Simulation summary

DFT (r2SCAN) gives interstitial S diffusion in TaN (P-6m2) (S on the N site with that atom kicked out in the ground state, at the highest saddle point for 3D diffusion, where S has 3 Ta and 6 N neighbors) a shortest S-Ta distance of 2.08 Å, a shortest S-N distance of 2.42 Å, a distance of S from the nearest ideal Ta site of 1.70 Å and a length of S's hop of 2.21 Å.